First-principles data

When Cu<sub>Ni</sub> in NiIn<sub>2</sub>Te<sub>4</sub> (I-4, No. 82) (substitution level 1/5) is calculated with r2SCAN, the cell length a is 6.056 Å, the c is 12.31 Å, the average distance from the impurity site to the 4 nearest atoms is 2.574 Å and the relative change in volume per atom is 0.484 %. We ran LDA on As<sub>Se</sub> in beryllium selenide (P-3m1, No. 164) (substitution level 1/18) (remark: doubtful: it includes the strain energy of another functional's geometry) and found that its ΔE<sub>sub</sub> is 2.5 eV. When Nb<sub>W</sub> in WMo<sub>2</sub>VTe<sub>8</sub> (P-6m2, No. 187) (substitution level 1/4) is calculated with B1WC (remark: doubtful: the moment doesn't fit the electron count, so bands are partly filled on this k-mesh), the computed E<sub>LUMO</sub> − E<sub>HOMO</sub> is 0.000 eV, the cell spin magnetic moment is 4.5 μ_B and the highest spin magnetic moment among all atomic sites is 1.194 μ_B. When K substituting for Cs in CsBF4 (Pnma) (1 in 4) is calculated with r2SCAN, the ΔE<sub>sub</sub> is 0.2 eV. We ran r2SCAN on Pb3STeSe (No. 5) and found that its ΔH<sub>mix</sub> relative to Pb<sub>3</sub>SSe<sub>2</sub> (C2/m) and Pb<sub>3</sub>STe<sub>2</sub> (C2/m) is 10.99 meV per atom. We ran r2SCAN+D3(BJ) on Cu<sub>i</sub><sup>×</sup> in Hf<sub>2</sub>Ti<sub>2</sub>S<sub>5</sub>Se<sub>3</sub> (Pm, No. 6) (pure-element reservoirs, 24-atom supercell) and found that its formation enthalpy is 0.1 eV. We ran r2SCAN+D3(BJ)-ATM on Ga substituting for Ti in Ba2ZrTiO6 (Fm-3m) (1 in 4) (remark: doubtful) and found that its cell spin magnetic moment is 0.333 μ_B and its highest spin magnetic moment among all atomic sites is 0.032 μ_B. When Sr<sub>Ba</sub> in LiBa<sub>4</sub>Sb<sub>3</sub>O<sub>12</sub> (Im-3m, No. 229) (substitution level 1/8) is calculated with r2SCAN, the ΔE<sub>sub</sub> is 0.1 eV.